compound, case, method, remark, result
adsorbed TaF5 on the silicon-terminated (10-12) surface of TaSi2 already bearing 3.9 N(CH3)2 per square nanometer, lateral cell area: 1.53 nm², r2SCAN+rVV10//rev-vdW-DF2, the same calculation in rev-vdW-DF2 missed its lab check on clean surfaces, chemisorption or physisorption energy (negative if bound) -0.43 eV
atomic Cl coadsorbed with a pre-existing Ni adlayer (15.6 atoms nm⁻²) on Si-terminated NiSi2(111), lateral cell area: 1.15 nm², rev-vdW-DF2, this method missed its lab check on clean surfaces, chemisorption or physisorption energy (negative if bound) -3.23 eV; coverage-induced change in adsorption energy from the clean surface (positive if weaker) 0.34 eV
MgCp2 adsorbed on bare Cu2O(111), "molecular adsorbate, areal density 0.81 nm⁻²", HSE06-D3//r2SCAN+rVV10, "not checked against measurements; partly dissociated, with a bond stretched by over 18%; a bond of the surface opens", "E_slab+ads − E_slab − E_ads,free -2.69 eV"
MoI4 adsorbed on Si-terminated Mo3Si(110) precovered with 5.9 I per nm², 1.35 nm² cell, r2SCAN+rVV10//rev-vdW-DF2, the same calculation in rev-vdW-DF2 missed its lab check on clean surfaces, chemisorption or physisorption energy (negative if bound) -0.60 eV
Al(N(CH3)2)3 adsorbed on Al-terminated RuAl(100) precovered with 1.9 chd per nm², "1.61 nm² cell, chd: 1,3-cyclohexadiene", r2SCAN+rVV10//rev-vdW-DF2, the same calculation in rev-vdW-DF2 missed its lab check on clean surfaces, chemisorption or physisorption energy (negative if bound) -1.41 eV; coverage-induced change in adsorption energy from the clean surface (positive if weaker) 1.71 eV
CH3NCH2 adsorbed on Al/Cu-terminated θ-CuAl2(101), -, r2SCAN+rVV10//rev-vdW-DF2, the same calculation in rev-vdW-DF2 missed its lab check, "chemisorption or physisorption energy (negative if bound) -1.78 eV; formation energy referenced to gas-phase CH4, NH3 and H2 1.71 eV"
"AlN(10-10) with one OH on each top Al and one H on each top N, with adsorbed MoO2Cl2", "molecular adsorbate, areal density 1.08 nm⁻²", r2SCAN+rVV10, "not checked against measurements; the surface is metastable, as it has a lower form", "E_slab+ads − E_slab − E_ads,free -1.59 eV"
Ni(PF3)4* on Ni/Si-terminated NiSi(111) precovered with 7.8 Ni*/nm², lateral cell area: 1.54 nm², optB88-vdW//rev-vdW-DF2, the same calculation in rev-vdW-DF2 missed its lab check on clean surfaces; an adsorbed state may be short-lived, chemisorption or physisorption energy (negative if bound) -0.99 eV
cyclo[C(CH3)(SiI3)CHCHCHCH] on ZrSi2(021) with Si termination (cell axes ordered c < a < b), -, r2SCAN+rVV10//rev-vdW-DF2, the same calculation in rev-vdW-DF2 missed its lab check, "chemisorption or physisorption energy (negative if bound) -1.40 eV; energy of formation from CH4(g), SiH4(g), HI(g) and H2(g) 3.77 eV"
SiH3CH3 adsorbed on Co/Si-terminated CoSi(100) precovered with 6.8 CH3 per nm², 1.17 nm² cell, optB88-vdW//rev-vdW-DF2, the same calculation in rev-vdW-DF2 missed its lab check on clean surfaces, chemisorption or physisorption energy (negative if bound) -0.45 eV
adsorbed I atom on PtSi(011) (setting b < a < c) with Si termination and a precoverage of 3.8 CH3 per nm², lateral cell area: 1.58 nm², optB88-vdW//rev-vdW-DF2, the same calculation in rev-vdW-DF2 missed its lab check on clean surfaces, chemisorption or physisorption energy (negative if bound) -2.84 eV; coverage-induced change in adsorption energy from the clean surface (positive if weaker) -0.12 eV
acetylacetone (enol) adsorbed on bare Cu(110), "coverage 0.93 per nm², intact", vdW-DF2, the same calculation in r2SCAN+rVV10 missed its lab check, "E_slab+ads − E_slab − E_ads,free -0.64 eV"
EtSH adsorbed on bare monoclinic ZrO2(001), "molecular adsorbate, areal density 0.93 nm⁻²", RPBE-D3//r2SCAN+rVV10, "not checked against measurements; the surface is metastable, as it has a lower form; at best metastable, as a reacted form is lower in r2SCAN+rVV10", "E_slab+ads − E_slab − E_ads,free -0.93 eV"
"tBuNH2 adsorbed on Si(111), with one H on each top Si atom", "molecular adsorbate, areal density 0.87 nm⁻²", HSE06-D3//r2SCAN+rVV10, not checked against measurements, "E_slab+ads − E_slab − E_ads,free -0.31 eV"
WF6 on GaN(0001) carrying Cl at a 3:4 ratio to the top Ga atoms, "molecular adsorbate, areal density 0.95 nm⁻²", r2SCAN+rVV10, not checked against measurements; the slab has an unscreened polarization field, "E_slab+ads − E_slab − E_ads,free -0.26 eV"
SiI4 adsorbed on Ti5Si3(0001) exposing both Si and Ti atoms, -, RPBE//rev-vdW-DF2, "the same calculation in rev-vdW-DF2 missed its lab check; the program warned about an electronic state; some starts fell apart, so it may be short-lived", "chemisorption or physisorption energy (negative if bound) -0.86 eV; formation energy referenced to gas-phase HI, SiH4 and H2 -3.18 eV"
SiMe3(NHSiMe3) adsorbed on bare hexagonal La2O3(0001), "molecular adsorbate, areal density 0.83 nm⁻²", HSE06-D3//r2SCAN+rVV10, not checked against measurements, "E_slab+ads − E_slab − E_ads,free -1.22 eV"
AlClI2 surface species on a Ni2Al3(10-11) slab with aluminum termination, -, RPBE//rev-vdW-DF2, the same calculation in rev-vdW-DF2 missed its lab check, "chemisorption or physisorption energy (negative if bound) -1.96 eV; energy of formation from Al(s), HCl(g), HI(g) and H2(g) -4.70 eV"
W(CO)6 adsorbed on bare GaAs(110), "coverage 0.74 per nm², intact", r2SCAN+rVV10, this method missed its lab check, "E_slab+ads − E_slab − E_ads,free -0.58 eV"
Ir(MeCp)(cod) adsorbed on Ir(111) precovered with 5.0 O per nm², "1.61 nm² cell, cod: 1,5-cyclooctadiene", rev-vdW-DF2, this method missed its lab check on clean surfaces, chemisorption or physisorption energy (negative if bound) -1.50 eV; coverage-induced change in adsorption energy from the clean surface (positive if weaker) -0.21 eV
Al(CH3CH(CH2)CH3)3 adsorbed on Al/Ni-terminated NiAl(110) precovered with 1.8 dmap per nm², "1.64 nm² cell, dmap: 1-dimethylamino-2-propoxide", optB88-vdW//rev-vdW-DF2, the same calculation in rev-vdW-DF2 missed its lab check on clean surfaces, chemisorption or physisorption energy (negative if bound) -0.99 eV
OH adsorbate on a clean ZrN(100) substrate, "molecular adsorbate, areal density 0.73 nm⁻²", vdW-DF2, the same calculation in r2SCAN+rVV10 missed its lab check; the program warned about an electronic state, "E_slab+ads − E_slab − E_ads,free -4.60 eV"
HCOOH/bixbyite-In2O3(111) (clean surface), "molecular adsorbate, areal density 0.56 nm⁻²", rev-vdW-DF2//r2SCAN+rVV10, "at best metastable, as a reacted form is lower in r2SCAN+rVV10; a bond of the surface opens", "E_slab+ads − E_slab − E_ads,free -0.82 eV"
W(NtBu)2(NMe2)2 adsorbed on bare β-Ga2O3(010), "molecular adsorbate, areal density 0.49 nm⁻²", ωB97M-V//r2SCAN+rVV10, "not checked against measurements; the surface is metastable, as it has a lower form", "E_slab+ads − E_slab − E_ads,free -4.65 eV"
"WOCl4(ads) on TiN(111) with NH termination, one NH on every next nitrogen lattice site", "molecular adsorbate, areal density 1.08 nm⁻²", vdW-DF2, not checked against measurements; an idealized termination, "E_slab+ads − E_slab − E_ads,free -1.83 eV"
"SiMe3Cl adsorbed on chlorinated α-Al2O3(0001), with 5.1 terminal Cl and 5.1 bridging OH per nm²", "molecular adsorbate, areal density 0.73 nm⁻²", RPBE-D3//r2SCAN+rVV10, not checked against measurements, "E_slab+ads − E_slab − E_ads,free -0.27 eV"
Rh(acac)(cod) adsorbed on Rh(211) precovered with 11.2 B per nm², "1.78 nm² cell, acac: acetylacetonate, cod: 1,5-cyclooctadiene", rev-vdW-DF2, this method missed its lab check on clean surfaces; the surface itself rearranges, chemisorption or physisorption energy (negative if bound) -2.99 eV
AlMe2(OiPr) adsorbed on a free monolayer of WSe2, "molecular adsorbate, areal density 0.66 nm⁻²", r2SCAN+rVV10, "not checked against measurements; counts from the monomer, though the vapour can be largely dimers", "E_slab+ads − E_slab − E_ads,free -0.67 eV"
HNMe2 adsorbed on bare rutile GeO2(110), "coverage 0.93 per nm², intact", rev-vdW-DF2//r2SCAN+rVV10, depends on the slab's thickness, "E_slab+ads − E_slab − E_ads,free -2.12 eV"
Mo(CO)6 adsorbed on Mo(321) with a precoverage of 6.6 CO nm⁻², lateral cell area: 1.67 nm², optB88-vdW//rev-vdW-DF2, the same calculation in rev-vdW-DF2 missed its lab check on clean surfaces; an adsorbed state may be short-lived, chemisorption or physisorption energy (negative if bound) -3.22 eV; coverage-induced change in adsorption energy from the clean surface (positive if weaker) 1.72 eV
SiH3(NMe2) adsorbed on amorphous Si3N4 with 4.3 F and 4.3 NH per nm², "coverage 0.86 per nm², intact", HSE06-D3//r2SCAN+rVV10, "not checked against measurements; one small patch, and a learned potential made the glass; the surface is metastable, as it has a lower form", "E_slab+ads − E_slab − E_ads,free -0.76 eV"
SiF4 adsorbed on α-cristobalite SiO2(101) with 4.9 F per nm², "coverage 0.61 per nm², intact", RPBE-D3//r2SCAN+rVV10, not checked against measurements, "E_slab+ads − E_slab − E_ads,free -0.21 eV"